Relaxed structures from a DFT study of ZrN (Fm-3m); under a constant hydrostatic pressure of 4 GPa, in shear on (110) along [1-10]

They can include metastable forms, forms that only their symmetry keeps from distorting, and reference structures, such as a clean host or a free molecule. Many lattices were held, and may come from another functional.

The crystal (ZrN), relaxed in r2SCAN with the lattice free, under a hydrostatic pressure of 4 GPa:
{"group": "Fm-3m", "cell": {"a": 4.564}, "sites": [["N", "4b", 0, 0, 0.5], ["Zr", "4a", 0, 0, 0]]}

The crystal (ZrN), relaxed in r2SCAN with its shear strain held at 1.4% and its other strains free, under a hydrostatic pressure of 4 GPa:
{"group": "C2/m", "cell": {"a": 4.532, "b": 4.564, "c": 3.227, "beta": 134.59}, "sites": [["N", "2d", 0, 0.5, 0.5], ["Zr", "2c", 0, 0, 0.5]]}

The crystal (ZrN), relaxed in r2SCAN with its shear strain held at 3.5% and its other strains free, under a hydrostatic pressure of 4 GPa:
{"group": "C2/m", "cell": {"a": 4.489, "b": 4.563, "c": 3.228, "beta": 133.94}, "sites": [["N", "2d", 0, 0.5, 0.5], ["Zr", "2c", 0, 0, 0.5]]}

The crystal (ZrN), relaxed in r2SCAN with its shear strain held at 7% and its other strains free, under a hydrostatic pressure of 4 GPa:
{"group": "C2/m", "cell": {"a": 4.427, "b": 4.56, "c": 3.23, "beta": 132.73}, "sites": [["N", "2d", 0, 0.5, 0.5], ["Zr", "2c", 0, 0, 0.5]]}

The crystal (ZrN), relaxed in r2SCAN with its shear strain held at 10.5% and its other strains free, under a hydrostatic pressure of 4 GPa:
{"group": "C2/m", "cell": {"a": 4.377, "b": 4.554, "c": 3.232, "beta": 131.38}, "sites": [["N", "2b", 0, 0.5, 0], ["Zr", "2a", 0, 0, 0]]}

The crystal (ZrN), relaxed in r2SCAN with its shear strain held at 14% and its other strains free, under a hydrostatic pressure of 4 GPa:
{"group": "C2/m", "cell": {"a": 4.339, "b": 4.545, "c": 3.229, "beta": 129.79}, "sites": [["N", "2d", 0, 0.5, 0.5], ["Zr", "2c", 0, 0, 0.5]]}

The crystal (ZrN), relaxed in r2SCAN with its shear strain held at 17.5% and its other strains free, under a hydrostatic pressure of 4 GPa:
{"group": "C2/m", "cell": {"a": 4.316, "b": 4.53, "c": 3.226, "beta": 128.07}, "sites": [["N", "2b", 0, 0.5, 0], ["Zr", "2a", 0, 0, 0]]}

The crystal (ZrN), relaxed in r2SCAN with its shear strain held at 24.5% and its other strains free, under a hydrostatic pressure of 4 GPa:
{"group": "C2/m", "cell": {"a": 4.296, "b": 4.494, "c": 3.234, "beta": 124.66}, "sites": [["N", "2d", 0, 0.5, 0.5], ["Zr", "2c", 0, 0, 0.5]]}

The crystal (ZrN), relaxed in r2SCAN with its shear strain held at 21% and its other strains free, under a hydrostatic pressure of 4 GPa:
{"group": "C2/m", "cell": {"a": 4.302, "b": 4.513, "c": 3.228, "beta": 126.36}, "sites": [["N", "2d", 0, 0.5, 0.5], ["Zr", "2c", 0, 0, 0.5]]}

The crystal (ZrN), relaxed in PBEsol with the lattice free, under a hydrostatic pressure of 4 GPa:
{"group": "Fm-3m", "cell": {"a": 4.531}, "sites": [["N", "4b", 0, 0, 0.5], ["Zr", "4a", 0, 0, 0]]}

The crystal (ZrN), relaxed in PBEsol with its shear strain held at 1.4% and its other strains free, under a hydrostatic pressure of 4 GPa:
{"group": "C2/m", "cell": {"a": 4.501, "b": 4.531, "c": 3.204, "beta": 134.59}, "sites": [["N", "2b", 0, 0.5, 0], ["Zr", "2a", 0, 0, 0]]}

The crystal (ZrN), relaxed in PBEsol with its shear strain held at 3.5% and its other strains free, under a hydrostatic pressure of 4 GPa:
{"group": "C2/m", "cell": {"a": 4.458, "b": 4.531, "c": 3.205, "beta": 133.93}, "sites": [["N", "2b", 0, 0.5, 0], ["Zr", "2a", 0, 0, 0]]}

The crystal (ZrN), relaxed in PBEsol with its shear strain held at 7% and its other strains free, under a hydrostatic pressure of 4 GPa:
{"group": "C2/m", "cell": {"a": 4.396, "b": 4.528, "c": 3.206, "beta": 132.7}, "sites": [["N", "2b", 0, 0.5, 0], ["Zr", "2a", 0, 0, 0]]}

The crystal (ZrN), relaxed in PBEsol with its shear strain held at 10.5% and its other strains free, under a hydrostatic pressure of 4 GPa:
{"group": "C2/m", "cell": {"a": 4.346, "b": 4.522, "c": 3.206, "beta": 131.31}, "sites": [["N", "2b", 0, 0.5, 0], ["Zr", "2a", 0, 0, 0]]}

The crystal (ZrN), relaxed in PBEsol with its shear strain held at 14% and its other strains free, under a hydrostatic pressure of 4 GPa:
{"group": "C2/m", "cell": {"a": 4.31, "b": 4.514, "c": 3.199, "beta": 129.66}, "sites": [["N", "2b", 0, 0.5, 0], ["Zr", "2a", 0, 0, 0]]}

The crystal (ZrN), relaxed in PBEsol with its shear strain held at 17.5% and its other strains free, under a hydrostatic pressure of 4 GPa:
{"group": "C2/m", "cell": {"a": 4.289, "b": 4.499, "c": 3.196, "beta": 127.91}, "sites": [["N", "2b", 0, 0.5, 0], ["Zr", "2a", 0, 0, 0]]}

The crystal (ZrN), relaxed in PBEsol with its shear strain held at 24.5% and its other strains free, under a hydrostatic pressure of 4 GPa:
{"group": "C2/m", "cell": {"a": 4.271, "b": 4.464, "c": 3.201, "beta": 124.46}, "sites": [["N", "2b", 0, 0.5, 0], ["Zr", "2a", 0, 0, 0]]}

The crystal (ZrN), relaxed in PBEsol with its shear strain held at 21% and its other strains free, under a hydrostatic pressure of 4 GPa:
{"group": "C2/m", "cell": {"a": 4.276, "b": 4.482, "c": 3.197, "beta": 126.18}, "sites": [["N", "2b", 0, 0.5, 0], ["Zr", "2a", 0, 0, 0]]}

The crystal (ZrN), relaxed in RPBE with the lattice free, under a hydrostatic pressure of 4 GPa:
{"group": "Fm-3m", "cell": {"a": 4.594}, "sites": [["N", "4b", 0, 0, 0.5], ["Zr", "4a", 0, 0, 0]]}

The crystal (ZrN), relaxed in RPBE with its shear strain held at 1.4% and its other strains free, under a hydrostatic pressure of 4 GPa:
{"group": "C2/m", "cell": {"a": 4.563, "b": 4.594, "c": 3.248, "beta": 134.59}, "sites": [["N", "2b", 0, 0.5, 0], ["Zr", "2a", 0, 0, 0]]}

The crystal (ZrN), relaxed in RPBE with its shear strain held at 3.5% and its other strains free, under a hydrostatic pressure of 4 GPa:
{"group": "C2/m", "cell": {"a": 4.519, "b": 4.593, "c": 3.25, "beta": 133.94}, "sites": [["N", "2b", 0, 0.5, 0], ["Zr", "2a", 0, 0, 0]]}

The crystal (ZrN), relaxed in RPBE with its shear strain held at 7% and its other strains free, under a hydrostatic pressure of 4 GPa:
{"group": "C2/m", "cell": {"a": 4.457, "b": 4.59, "c": 3.252, "beta": 132.74}, "sites": [["N", "2b", 0, 0.5, 0], ["Zr", "2a", 0, 0, 0]]}

The crystal (ZrN), relaxed in RPBE with its shear strain held at 10.5% and its other strains free, under a hydrostatic pressure of 4 GPa:
{"group": "C2/m", "cell": {"a": 4.407, "b": 4.583, "c": 3.255, "beta": 131.39}, "sites": [["N", "2b", 0, 0.5, 0], ["Zr", "2a", 0, 0, 0]]}

The crystal (ZrN), relaxed in RPBE with its shear strain held at 14% and its other strains free, under a hydrostatic pressure of 4 GPa:
{"group": "C2/m", "cell": {"a": 4.37, "b": 4.574, "c": 3.252, "beta": 129.8}, "sites": [["N", "2b", 0, 0.5, 0], ["Zr", "2a", 0, 0, 0]]}

The crystal (ZrN), relaxed in RPBE with its shear strain held at 21% and its other strains free, under a hydrostatic pressure of 4 GPa:
{"group": "C2/m", "cell": {"a": 4.337, "b": 4.538, "c": 3.263, "beta": 126.52}, "sites": [["N", "2b", 0, 0.5, 0], ["Zr", "2a", 0, 0, 0]]}

The crystal (ZrN), relaxed in RPBE with its shear strain held at 24.5% and its other strains free, under a hydrostatic pressure of 4 GPa:
{"group": "C2/m", "cell": {"a": 4.331, "b": 4.52, "c": 3.273, "beta": 124.9}, "sites": [["N", "2b", 0, 0.5, 0], ["Zr", "2a", 0, 0, 0]]}

The crystal (ZrN), relaxed in RPBE with its shear strain held at 17.5% and its other strains free, under a hydrostatic pressure of 4 GPa:
{"group": "C2/m", "cell": {"a": 4.349, "b": 4.557, "c": 3.255, "beta": 128.14}, "sites": [["N", "2b", 0, 0.5, 0], ["Zr", "2a", 0, 0, 0]]}
